crystal; case; method; remark; mean ICOHP of the intact back bonds to F before the modification (lifted surface Al bonded to 1 F of the added atoms) [eV]; mean ICOHP of the intact back bonds to F after the modification (lifted surface Al bonded to 1 F of the added atoms) [eV]
F-modified AlN(0001) surface (3 F per 4 top Al) after exchanging 2.0 N per nm² for 3 F each; 1.00 nm² cell; r2SCAN+rVV10; "a rebuilt layer, which a real surface needn't reach; from a provisional projection; the polar slab has an unscreened field"; -2.78; -5.81